With DFT-HSE06, we obtain for atokite (Pd3Sn) (+0.75% isotropic strain within the (111) plane) a calculated band gap of 0.00 eV.
With DFT-HSE06, we obtain for YZr2N3 (space group P-3m1) a calculated band gap of 0.00 eV.
With PET-OMat-S (machine-learned potential), we obtain for ScInSe2 (space group P63/mmc) (-2% biaxial strain in the (0001) plane) a mean atomic volume of 25.1 Å³/atom.
With DFT-r2SCAN, we obtain for MgZn3S2Se2 (space group R3m, No. 160) (uniaxial [0001] strain of +0.5%) a static εr of 8.5.
Calculations on Mo4GaGeC2 (space group P-6m2, No. 187) with MS0 yield a density of states within about 0.2 eV of the Fermi energy of 0.494 states/eV per atom.
Calculations on In7SnPb (space group P312) with DFT-r2SCAN yield a volumetric mass density of 7.706 g cm⁻³, a mean NN distance of 3.303 Å, a lattice parameter along the a axis of 5.900 Å, a c of 8.074 Å, a Sn–neighbour distance averaged over the 12 closest atoms of 3.372 Å and a Pb–neighbour distance averaged over the 12 closest atoms of 3.383 Å.
With DFT-PBEsol, we obtain for Cs2Pt3Te4 (space group Fmmm, No. 69) a calculated band gap of 0.93 eV.
With r2SCAN+D3(BJ)-ATM, we obtain for Zn2HfO4 (space group Cmmm, No. 65) a static εr of 23.3.
With DFT-HSE06, we obtain for SrCa3Sn2O8 (space group Pm, No. 6) a calculated band gap of 4.46 eV.
With WC, we obtain for CaNiSn3 (space group I4mm, No. 107) a calculated band gap of 0.00 eV.
With PET-OMat-S (machine-learned potential), we obtain for TaPtZn2 (space group P4mm, No. 99) an elastic tensor component C44 of 91.51 GPa, a νH of 0.298, a polycrystalline longitudinal sound velocity of 4.086 km/s, a transverse sound velocity vt of the polycrystalline aggregate of 2.193 km/s and a Debye temperature ΘD from the average sound velocity of 292.8 K.
Calculations on Sc3Y2GaN6 (space group P-6m2, No. 187) with DFT-PBEsol yield a bulk modulus B0 of 152 GPa.
With DFT-r2SCAN, we obtain for ZnBi2ZrO6 (space group R3, No. 146) a lowest zone-centre optic mode frequency (negative when imaginary) of 75.70 1/cm, a mean clamped-ion dielectric constant of 5.464, a long-wavelength refractive index n∞ averaged over polarisation directions of 2.338 and a birefringence (ne − no) of -0.088.
With DFT-r2SCAN, we obtain for CaZn3SeTeS2 (space group Pmm2, No. 25) a volumetric mass density of 4.186 g cm⁻³, a mean NN distance of 2.449 Å, a lattice parameter along the a axis of 4.089 Å, a unit cell dimension b of 8.391 Å, a c of 5.860 Å and a mean Ca-site bond distance (CN = 4) of 2.764 Å.
Calculations on NaBiF4 (space group P4/mmm) with DFT (LDA) yield an electron effective mass of 0.47 m_e.
Calculations on Ga3AlP3Sb (space group Amm2, No. 38) with GFN1-xTB (tight binding) (remark: without LO-TO splitting) yield a maximum zone-center phonon frequency (no LO-TO splitting) of 339 1/cm.
Calculations on NiCuTe (space group P4/nmm, No. 129) with MACE-MPA-0 (machine-learned potential) yield a formation energy from the elements of -0.06 eV atom⁻¹.
With PET-OMat-S (machine-learned potential), we obtain for LaAlO3 (space group Imma) (remark: without LO-TO splitting) a maximum zone-center phonon frequency (no LO-TO splitting) of 728 1/cm.
With PET-OMat-S (machine-learned potential), we obtain for TaV4W (space group F-43m, No. 216) a G_VRH of 78.07 GPa, a Young's modulus (Voigt–Reuss–Hill average) of 208.5 GPa, an elastic tensor component C11 of 315.2 GPa, an elastic tensor component C12 of 158.4 GPa, an elastic tensor component C44 of 77.85 GPa and a νH of 0.335.
With PET-MAD-S 1.6+D3(BJ) (machine-learned potential), we obtain for Cs2CaH2F2 (space group I4/mmm) (at 4 GPa) a lowest zone-centre optic mode frequency (negative when imaginary) of 60.15 1/cm.
Calculations on In4AlP5 (space group I-4m2) with DFT-PBEsol (remark: doubtful) yield a mean clamped-ion dielectric constant of 10.55 and a long-wavelength refractive index n∞ averaged over polarisation directions of 3.248.
Calculations on ScAuAg2 (space group I4/mmm, No. 139) with AM05+SOC yield a density of states within about 0.2 eV of the Fermi energy of 0.395 states/eV per atom.
With DFT-PBEsol, we obtain for MnTiF6 (space group Fm-3m, No. 225) (uniaxial [111] strain of +2%) a magnetization M of 0.62 μB per atom.
With DFT-PBEsol, we obtain for Au2AgAl (space group P4/mmm, No. 123) a mean atomic volume of 16.3 Å³/atom.
Calculations on PdAl2 (space group Fm-3m) with DFT (LDA) yield a lowest zone-centre optic mode frequency (negative when imaginary) of 247.3 1/cm.
Calculations on CrC4 (space group P4/mnc) with vdW-DF-cx yield a density of states within about 0.4 eV of the Fermi energy of 0.354 states/eV per atom, a spin polarization P close to the Fermi level of 34.77 % and a largest atomic spin magnetic moment of 2.331 μ_B.
With optB88-vdW, we obtain for A15 Ta3Sn (-2.4% isotropic strain within the (001) plane) a density of states within about 0.2 eV of the Fermi energy of 1.102 states/eV per atom, an E(ε) − E(0) of 21.06 meV atom⁻¹ and an average in-plane stress (tensile positive) of -8.459 GPa.
With DFT-HSE06, we obtain for CuAl3 (space group P2/c, No. 13) a calculated band gap of 0.00 eV.
Calculations on Al3BN4 (space group R3m, No. 160) with DFT-r2SCAN yield a calculated direct gap Eg,dir of 4.417 eV.
Calculations on NaMgLa2 (space group Pmm2, No. 25) with PET-OMat-S (machine-learned potential) yield a formation energy from the elements of 0.10 eV atom⁻¹.
With SevenNet-0 (machine-learned potential), we obtain for CsRbAu2O4 (space group Amm2) a mean atomic volume of 24.3 Å³/atom.
With DFT-PBEsol, we obtain for Sc2InAl3N6 (space group P-3m1, No. 164) a formation energy from the elements of -1.28 eV atom⁻¹.